Calculated properties

K4AuICl2 (P2/m, #10); r2SCAN; orientationally averaged electronic relative permittivity εr,∞: 2.777; polarization-averaged long-wavelength refractive index: 1.666
Rb2LiScF6 (Fm-3m, #225), on the lattice of Rb2LiGaF6; LDA; orientationally averaged electronic relative permittivity εr,∞: 2.413; polarization-averaged long-wavelength refractive index: 1.553; double refraction (ne − no): 0.000
YVO4 (I4_1/amd, #141); SOGGA; orientationally averaged electronic relative permittivity εr,∞: 4.290; polarization-averaged long-wavelength refractive index: 2.071; double refraction (ne − no): 0.209; vs measured: refractive index 1.97 (at 800 nm), size of the birefringence 0.23 (tetragonal, single crystal, at 589 nm)
Be3HgTe4 (P-43m), -1.5% biaxial strain in the (110) plane; LDA (remark: doubtful); orientationally averaged electronic relative permittivity εr,∞: 9.336; polarization-averaged long-wavelength refractive index: 3.055
BeNa2I3Br (Cm), on the lattice of BeAg2I3Br; r2SCAN; orientationally averaged electronic relative permittivity εr,∞: 2.999; polarization-averaged long-wavelength refractive index: 1.732
InAl3P2SbAs (Cm); PBEsol (remark: doubtful); orientationally averaged electronic relative permittivity εr,∞: 10.74; polarization-averaged long-wavelength refractive index: 3.278
InSbF6 (C2/m, #12), +1.5% shear strain between [100] and [010]; PBEsol; orientationally averaged electronic relative permittivity εr,∞: 2.787; polarization-averaged long-wavelength refractive index: 1.669
Li2SrSnTe2Se2 (Fmm2, #42); r2SCAN+D3(BJ)-ATM; orientationally averaged electronic relative permittivity εr,∞: 6.132; polarization-averaged long-wavelength refractive index: 2.476